Si₄O₅N₂/Si(001) stack, model's only Si atom bonded to four N in the amorphous Si4O5N2 in a stack
functional: PBEsol on HSE06 geometries
remark: atoms' shifts narrowly missed their lab check; one small model of the interface; the frozen core made Si's shifts 12% too large in test molecules; includes this model's interface dipole
initial-state Si 2p binding-energy shift (relative to the mean line inside the Si): 1.46 eV

SiO₂/Si(001) under 1.5% biaxial compressive strain, model's only Si atom bonded to two Si, one H and one O in the Si in a stack
functional: PBEsol on HSE06 geometries
remark: atoms' shifts narrowly missed their lab check; one small model of the interface; the frozen core made Si's shifts 12% too large in test molecules
initial-state Si 2p binding-energy shift (relative to the mean line inside the Si): 0.28 eV